Simulation summary

## zircon-type hafnium(IV) silicate, Si–H complex (Si_{Hf}–H_{i}), minimum-energy configuration at every charge state
HSE06 results
remark: not checked against measurements
relaxation volume in charge state +2 with the Fermi level at the valence band maximum: -3.7 Å3
trace of the relaxation volume tensor for q = +2, E_F at the CBM: 4.2 Å3